Calculated properties

transition-state theory with Eckart tunneling on PBE0-D3(BJ)//ωB97X-D3(BJ) predicts that the gas-phase reaction of (acac)Rh(cod) with SiH2Cl2 to form Rh(SiHCl2)(cod) and enolic acetylacetone (Hacac: acetylacetone (enol), acac: acetylacetonate, cod: 1,5-cyclooctadiene) (remark: not checked against measurements) has a log10(k_∞/cm³ molecule⁻¹ s⁻¹) at 100 °C of -23.1, a log10(k_∞/cm³ molecule⁻¹ s⁻¹) at 200 °C of -21.3, a log10(k_∞/cm³ molecule⁻¹ s⁻¹) at 300 °C of -20.2 and a log10(k_∞/cm³ molecule⁻¹ s⁻¹) at 400 °C of -19.3. transition-state theory with Eckart tunneling on PW6B95-D3(BJ)//ωB97X-D3(BJ) predicts that the gas-phase protolysis Pt(CH3)2(cod) + HN(CH3)2 → Pt(N(CH3)2)(CH3)(cod) + CH4 (cod: 1,5-cyclooctadiene) (remark: the same calculation in ωB97M-V missed its lab check on rates) has a log10(k_∞/cm³ molecule⁻¹ s⁻¹) at 100 °C of -37.0, a log10(k_∞/cm³ molecule⁻¹ s⁻¹) at 200 °C of -32.7, a log10(k_∞/cm³ molecule⁻¹ s⁻¹) at 300 °C of -29.8 and a log10(k_∞/cm³ molecule⁻¹ s⁻¹) at 400 °C of -27.7. transition-state theory with Eckart tunneling on PBE0-D3(BJ)//ωB97X-D3(BJ) predicts that the vapor-phase ligand metathesis of SnH3Cl with AlH3 giving SnH4 and AlH2Cl (remark: not checked against measurements; overstated, as the saddle lies below the reactants) has a log10(k_∞/cm³ molecule⁻¹ s⁻¹) at 100 °C of -9.4, a log10(k_∞/cm³ molecule⁻¹ s⁻¹) at 200 °C of -9.3, a log10(k_∞/cm³ molecule⁻¹ s⁻¹) at 300 °C of -9.4 and a log10(k_∞/cm³ molecule⁻¹ s⁻¹) at 400 °C of -9.5. transition-state theory with Eckart tunneling on r2SCAN-D4//ωB97X-D3(BJ) predicts that the vapor-phase conversion of Ru(PF3)4 into RuH(CH3)(PF3)4 via CH4 oxidative addition (remark: the same calculation in ωB97M-V missed its lab check on rates; may be far slower at low pressure) has a log10(k_∞/cm³ molecule⁻¹ s⁻¹) at 100 °C of -15.5, a log10(k_∞/cm³ molecule⁻¹ s⁻¹) at 200 °C of -15.1, a log10(k_∞/cm³ molecule⁻¹ s⁻¹) at 300 °C of -14.8 and a log10(k_∞/cm³ molecule⁻¹ s⁻¹) at 400 °C of -14.5. transition-state theory with Eckart tunneling on ωB97M-V//ωB97X-D3(BJ) predicts that the gas-phase protolysis SiH(N(CH3)2)3 + CH3OH → Si(N(CH3)2)3(OCH3) + H2 (remark: this method missed its lab check on rates) has a log10(k_∞/cm³ molecule⁻¹ s⁻¹) at 100 °C of -32.7, a log10(k_∞/cm³ molecule⁻¹ s⁻¹) at 200 °C of -29.0, a log10(k_∞/cm³ molecule⁻¹ s⁻¹) at 300 °C of -26.5 and a log10(k_∞/cm³ molecule⁻¹ s⁻¹) at 400 °C of -24.7. transition-state theory with Eckart tunneling on ωB97M-V//ωB97X-D3(BJ) gives the gas-phase reaction Hf(CH3)2Cp2 + HOSiH2OSiH2OH → Hf(OSiH2OSiH2OH)(CH3)Cp2 + CH4 (path: direct proton transfer from the second OH; second reactant: a molecular model of a pair of neighbouring silanols; surface modeled: silica) (remark: not checked against measurements) a log10(k_∞/cm³ molecule⁻¹ s⁻¹) at 100 °C of -18.8, a log10(k_∞/cm³ molecule⁻¹ s⁻¹) at 200 °C of -18.6, a log10(k_∞/cm³ molecule⁻¹ s⁻¹) at 300 °C of -18.4 and a log10(k_∞/cm³ molecule⁻¹ s⁻¹) at 400 °C of -18.3. transition-state theory with Eckart tunneling on ωB97M-V//ωB97X-D3(BJ) gives In(CH3)3 + CH3CH(CH3)OH → In(CH3CH(CH3)O)(CH3)2 + CH4 (protonolysis, gas phase) (remark: this method missed its lab check on rates) a log10(k_∞/cm³ molecule⁻¹ s⁻¹) at 100 °C of -19.6, a log10(k_∞/cm³ molecule⁻¹ s⁻¹) at 200 °C of -18.9, a log10(k_∞/cm³ molecule⁻¹ s⁻¹) at 300 °C of -18.3 and a log10(k_∞/cm³ molecule⁻¹ s⁻¹) at 400 °C of -17.9. transition-state theory with Eckart tunneling on PW6B95-D3(BJ)//ωB97X-D3(BJ) gives the gas-phase ligand exchange MoCp2Cl2 + BH3 → MoHCp2Cl + BH2Cl (remark: not checked against measurements) a log10(k_∞/cm³ molecule⁻¹ s⁻¹) at 100 °C of -19.2, a log10(k_∞/cm³ molecule⁻¹ s⁻¹) at 200 °C of -18.1, a log10(k_∞/cm³ molecule⁻¹ s⁻¹) at 300 °C of -17.3 and a log10(k_∞/cm³ molecule⁻¹ s⁻¹) at 400 °C of -16.8.